Computed values

metathesis reaction TaH3Br2 + AlH3 → TaH4Br + AlH2Br in the gas phase by ωB97X-D3(BJ) → length of the reacting Ta–Br bond in the first reactant 2.40 angstrom, BO_Mayer(Ta–Br) of the reacting bond in reactant 1 1.21, atomic charge of Ta in the first reactant from Hirshfeld population analysis 0.46 e, separation between the Al and H atoms of the second reactant's reacting bond 1.59 angstrom, Mayer bond order of the reacting Al-H bond in the second reactant 0.95, q(Al) (Hirshfeld, second reactant) 0.49 e